Compound, System, Theory, Remark, Vibrational frequency in the harmonic approximation [cm^-1], Harmonic wavenumber with deuterium substituted for hydrogen [cm^-1]
α-cristobalite SiO2(101) with 4.9 single silanols per nm², "band of the bend of OH bonded to Si (the 2nd highest in wavenumber of 3 such; one mode per cell) at the reacting site after the step O-H* + RuCpEt(CO)2 → O-Ru(C5H5)(CO)2* + C2H6, 1.6 nm² cell", r2SCAN+rVV10, such values missed their lab check in r2SCAN+rVV10; the product may have lower forms, 1008, 785